1. Ga(010)–1L GaSe interface: r2SCAN+rVV10 with HSE06 band edges (remark: this method failed a lab check: a barrier's change between two contacts, against spectra) n-type SBH 1.03 eV, p-type SBH 1.96 eV
2. bilayer MoO3: r2SCAN+rVV10 (remark: this method failed a lab check: normal stiffness) interfacial normal stiffness 64.9 GPa/nm
3. Im-3m Cr(110) on top of Pm-3m FeCo(110): r2SCAN+rVV10 W_sep 5.37 J/m^2, closest atomic contact across the interface 2.54 Å, work function difference (Cr minus FeCo) 0.0929 eV
4. La2SiO5(−101)–Na(110) interface: r2SCAN+rVV10 interlayer distance at the interface 2.03 Å
5. Fm-3m CaF2(110) on top of Fd-3m Si(110), coincidence cell 2: r2SCAN+rVV10 W_sep 0.898 J/m^2, closest atomic contact across the interface 1.79 Å, interfacial dipole shift -3.40 eV
6. Fm-3m LiCl(100)/Pa-3 MgTe2(100) heterostructure: r2SCAN+rVV10 with HSE06 band edges valence band offset Ev(LiCl) − Ev(MgTe2) -2.18 eV, conduction band offset Ec(LiCl) − Ec(MgTe2) 3.97 eV
7. Fm-3m LaH2(110) on C2/c Nb2O5(100): r2SCAN+rVV10 closest atomic contact across the interface 2.31 Å, interfacial dipole shift -3.26 eV
8. Pm-3m RbMnF3(111)/Fm-3m Be2C(111) heterostructure: r2SCAN+rVV10 with HSE06 band edges valence band offset Ev(RbMnF3) − Ev(Be2C) -2.59 eV, conduction band offset Ec(RbMnF3) − Ec(Be2C) 0.987 eV
9. InAs–In0.0625Al0.9375As0.625Sb0.375 heterointerface (substrate: InP(001)): HSE06 + spin-orbit coupling conduction band offset Ec(In0.0625Al0.9375As0.625Sb0.375) − Ec(InAs) 1.03 eV, valence band offset Ev(InAs) − Ev(In0.0625Al0.9375As0.625Sb0.375) 0.200 eV, calculated Eg(InAs) 0.319 eV, calculated Eg(In0.0625Al0.9375As0.625Sb0.375) 1.55 eV
10. Pnma SrHfO3(010)/I4mm Pb2ZrTiO6(110) [perovskite (100)] heterostructure: r2SCAN+rVV10 with HSE06 band edges valence band offset Ev(SrHfO3) − Ev(Pb2ZrTiO6) -0.992 eV
11. AlP–GaP0.125As0.875 heterointerface (substrate: GaP(001)): HSE06 + spin-orbit coupling conduction band offset Ec(GaAs0.875P0.125) − Ec(AlP) 0.619 eV, valence band offset Ev(AlP) − Ev(GaAs0.875P0.125) -1.26 eV, calculated Eg(AlP) 2.20 eV, calculated Eg(GaAs0.875P0.125) 1.56 eV
12. F-43m GaAs(110) on top of P4_2/mnm GeO2(110): r2SCAN+rVV10 W_sep 0.638 J/m^2, closest atomic contact across the interface 1.93 Å, interfacial dipole shift -1.56 eV
13. P4_2/mnm MgF2(100) on top of I-4 InPS4(100), coincidence cell 2: r2SCAN+rVV10 W_sep 0.299 J/m^2, closest atomic contact across the interface 2.26 Å, interfacial dipole shift 0.297 eV
14. P4/mmm TiAl(101) on Pna21 BeSiN2(010): r2SCAN+rVV10 closest atomic contact across the interface 2.08 Å, interfacial dipole shift 0.467 eV
15. GaP(100) covered by Er3Si5: r2SCAN with HSE06 band edges (remark: this method failed a lab check: a barrier's change between two contacts on one III–V crystal; this method failed a lab check: a barrier's change between two nitrides or other such compounds on Si or Ge; 4f levels left out) n-type SBH 0.701 eV, p-type SBH 1.53 eV
16. Cmcm CaAg(111) on F-43m AlSb(110): r2SCAN+rVV10 closest atomic contact across the interface 2.56 Å, interfacial dipole shift -1.14 eV